crystal; symmetry; functional; density of states N(E) averaged over approximately EF ± 0.4 eV [states/eV per atom]; mixing enthalpy with respect to C2/m Sc2Zr3Co2 and C2/m Sc2Hf3Co2 [meV/atom]
triclinic Sc2HfZr2Co2; P1; r2SCAN; 1.072; 1.325